Formula & Symmetry & System & Method & Remark & Result \\
\hline
Cr1 N2 Ta1 & Cm, no. 8 & - & AM05 & not the ground state & computed band gap Eg 0.00 eV \\
C1 In2 Te1 & R3m, no. 160 & +1% (0001) biaxial strain & GGA-PBEsol & - & density of states within about 0.2 eV of the Fermi energy 0.018 states/eV per atom; strain energy per atom 1.925 meV per atom; average in-plane stress (σxx + σyy)/2 (tensile > 0) 1.307 GPa \\